DFT results

Ba<sub>2</sub>Mg<sub>5</sub>Ag<sub>4</sub> (space group Fmmm); DFT-r2SCAN; formation energy per atom: -0.2 eV per atom
AuCrSnSe<sub>3</sub> (space group Cmcm), Sn-119 Mossbauer data; DFT-r2SCAN; isomer shift at Sn nuclei (CaSnO<sub>3</sub> or SnO<sub>2</sub> standard): 2.97 mm/s; QS(Sn): -1.13 mm/s; principal EFG component V<sub>zz</sub> at the Sn site: 12.2 ×10²¹ V/m²; EFG asymmetry parameter η at the Sn site: 0.86
Ra<sub>2</sub>AmOsO<sub>6</sub> (space group Fm-3m); DFT-r2SCAN; reflectivity at 450 nm: 13 %; reflectivity at 550 nm: 14 %; reflectivity at 633 nm: 12 %; reflectivity at 650 nm: 13 %
ordered Sr<sub>0.5</sub>Ca<sub>0.5</sub>Pd (space group P4/mmm); DFT-r2SCAN; d<sub>NN</sub>(Ca–Pd): 3.01 Å; d<sub>NN</sub>(Sr–Pd): 3.25 Å
La<sub>2</sub>Ir<sub>2</sub>CuSi<sub>3</sub> (space group Amm2); DFT-r2SCAN; mean Bader charge on lanthanum atoms: 1.53 e; mean Bader charge on iridium atoms: -1.42 e; mean Bader charge on copper atoms: -0.56 e; mean Bader charge on silicon atoms: 0.12 e
La<sub>8</sub>Co<sub>2</sub>Ru (space group C2/m); DFT-r2SCAN; Re(ε) at 633 nm: -6.2; imaginary permittivity ε″ at 633 nm: 21
Y<sub>2</sub>RuSn<sub>2</sub> (space group C2/m); DFT-r2SCAN; reflectivity at 450 nm: 41 %; reflectivity at 550 nm: 46 %; reflectivity at 633 nm: 51 %; reflectivity at 650 nm: 50 %
La<sub>2</sub>Pt (space group Pnma); DFT-r2SCAN (remark: metallic, and in good metals electrons carry most of the heat); Pugh's ductility index (B/G): 3.34; longitudinal sound velocity: 2.84 km/s; shear sound velocity: 1.32 km/s; Debye velocity: 1.48 km/s; Debye temp.: 144 K; κ<sub>ph</sub>,min: 0.32 W m⁻¹ K⁻¹
Mg<sub>2</sub>MnPd<sub>5</sub> (space group Pbam); DFT-r2SCAN; Fermi-level density of states: 0.29 per eV per atom
LiSc<sub>2</sub>TaN<sub>4</sub> (space group Fmm2); DFT-r2SCAN; hole effective mass along a: 0.62 mₑ; effective hole mass along the crystallographic c axis: 0.64 mₑ; m<sub>h</sub>* along b: 41 mₑ
Ag<sub>2</sub>ScTi<sub>2</sub>S<sub>6</sub> (space group P-31m); DFT-r2SCAN; log-log slope of magnetic moment versus volume: 1.86; incompressibility K: 66.6 GPa
HfVSi<sub>2</sub>O<sub>7</sub> (space group C2); r2SCAN+U; theoretical band gap: 2.6 eV
MnSbO<sub>2</sub>At (space group P2<sub>1</sub>/m); DFT-r2SCAN; mean Mn spin magnetic moment including the spin polarization it induces: 4.95 μB
Na<sub>3</sub>Rh<sub>3</sub>SnO<sub>8</sub> (space group R-3m); DFT-r2SCAN; m<sub>e</sub>* (∥ ab): 0.76 mₑ; electron effective mass along c: 1.4 mₑ
ordered MgHf<sub>0.5</sub>Ti<sub>0.5</sub> (space group R3m); DFT-r2SCAN; Ti quadrupolar coupling constant C<sub>Q</sub> (absolute value): 20.8 MHz; frequency of the uppermost Ti NQR line: 4.45 MHz
PbSn<sub>2</sub>Se<sub>3</sub> (space group P-3m1); r2SCAN+rVV10; interband part of Im ε(ω) at a photon energy of 0.5 eV: 9.4; interband part of Im ε(ω) at a photon energy of 0.75 eV: 9.8; interband part of Im ε(ω) at a photon energy of 1 eV: 12; interband part of Im ε(ω) at a photon energy of 1.25 eV: 17; interband part of Im ε(ω) at a photon energy of 1.5 eV: 21; interband part of Im ε(ω) at a photon energy of 2 eV: 37